crystal & case & method & remark & Franck–Condon level for the +1 → 0 charge change, measured up from the VBM of monolayer MoS2 [eV] & relaxation energy after the vertical transition from charge +1 to 0 [eV] & Franck–Condon level for the 0 → +1 charge change, measured up from the VBM of monolayer MoS2 [eV] & relaxation energy after the vertical transition from charge 0 to +1 [eV] & mass-weighted atomic displacement on charge capture or emission, ΔQ (+1/0) [amu^½ Å] \\
\hline
Mo on Si's site near the interface of amorphous SiO2 on monolayer MoS2 & 3.1 Å into the amorphous SiO2 from interface 2, at a site bonded to 4 O & HSE06+D3(BJ) & one site in one model; includes a wider rearrangement of the stack; this method missed its lab check & 1.49 & 1.09 & -0.16 & 0.55 & 3.7 \\